strained cells' levels (r2SCAN, without spin-orbit coupling) predicts that orthorhombic ordered Cd0.5Zn0.5As2 (space group F222, No. 22) (temperature: 600, bands: hse06, carriers: electrons, doping: 19) has a deformation potential Ξ of the conduction band of 3.9 eV.

r2SCAN+U with the gap of HSE06, with independent particles predicts that monoclinic Ni5O8 (space group C2/m, No. 12) has a thin-film extinction coefficient (k) at λ = 365 nm of 1.69 and a 365 nm refractive index (RI) of the film of 3.62.

HSE06, on the structure from r2SCAN, of the electrons alone, at long wavelengths predicts that monoclinic Nb2AlGdO6 (space group C2, No. 5) has a birefringence at the HSE06 level of 0.809 and a refractive index from the HSE06 hybrid functional of 2.530.

r2SCAN predicts that SnGe2Si3 (space group P-3m1) has an incompressibility of 75 GPa.

r2SCAN+rVV10 predicts that the (010) orthorhombic Sn2CdHgCs4 surface (space group Pmma, No. 51) (another termination) (remark: may be polar) has a surface energy γ of 0.40 J/m^2.

HSE06 predicts that rhombohedral Ag3NSeO3 (space group R3c, No. 161) has a magnetic moment of 0.00 μB per atom.

r2SCAN+rVV10 gives the (001) tetragonal TaCu2AgTe4 surface (space group P-42m, No. 111) a surface energy γ of 0.48 J/m^2.

r2SCAN gives Si31C33 (space group P-43m) an incompressibility of 230 GPa.

r2SCAN predicts that the (100) triclinic WSn4O11 surface (space group P-1, No. 2) has an ionization potential (IP) of 8.23 eV.

r2SCAN predicts that Zr2NbC3 (space group P63/mmc) (spin-orbit: if heavy) has an Allen-Dynes logarithmic average frequency ω_ln (r2SCAN, any SOC correction included) of 32.3 meV, a London magnetic penetration depth of the defect-free crystal (r2SCAN plus any SOC correction) of 85 nm, a clean-limit coherence length (r2SCAN, with any SOC correction) of 7 nm, a r2SCAN pairing gap variation over the Fermi surface, with spin-orbit correction if any of 49 % and an electron–phonon coupling constant times mean square phonon energy (r2SCAN, including any spin–orbit correction) of 2120 meV².

PBEsol gives Zr2MoN2 (space group I4/mmm) a cell volume per atom of 12.8 Å³ per atom.

r2SCAN+rVV10 gives RbK2InAs2 (space group Ibam) (temperature: 300) a maximum directional lattice thermal conductivity at 300 K from the Boltzmann transport equation with r2SCAN of 0.70 W/m-K, a lattice contribution to the thermal conductivity at 300 K (directional average, single isotope per element, r2SCAN + BTE) of 0.66 W/m-K, a four-phonon scattering rate of heat-carrying phonons normalized to their total rate at 300 K (Boltzmann equation, r2SCAN functional) of 17.0 %, a phonon MFP at 50% of cumulative κ_L at 300 K from the Boltzmann transport equation with r2SCAN of 6.3 nm, a κ_L along a at 300 K (BTE, r2SCAN) of 0.69 W/m-K and a lattice thermal conductivity along the b axis at 300 K (BTE, r2SCAN) of 0.60 W/m-K.